Computed values

W2GaC in R3m; r2SCAN; near-Fermi-level density of states (DOS, window half-width ≈ 0.2 eV) 0.586 states/eV per atom; mean magnitude of the group velocity on the Fermi surface 4.538 10⁵ m/s